Within ωB97M-V/SMD//B3LYP-D4 with no outer waters, [SiF3(OH)2]− in water (five-coordinate TBP, S = 0) is found to have a smallest WBI between Si and a bonded F atom of 0.48, a highest silicon–fluorine Wiberg bond order of 0.57 and a silicon–hydroxo Wiberg bond order (WBO) of 0.70.